{"compound": "a-Nb2O5", "system": "reaction Nb-O + CH3OH → Nb-OCH3 + H-O of one molecule with one Nb-O bond, for one representative 2.15 Å Nb–O bond, attacked Nb coordinated by 6 O, leaving O by 3 Nb, at 118° and 131° to the breaking bond", "method": "transition-state theory on r2SCAN+rVV10", "remark": "not checked against measurements; a learned potential made the glass; other bonds change too; may be several orders of magnitude too high; the search is unsure in glasses with a metal; the attacked bond doesn't fully break; no tunnelling or back reaction", "log₁₀ of the pseudo-first-order rate constant per bond in s⁻¹, in equilibrium with gas at 1 bar and 25 °C": -27.0}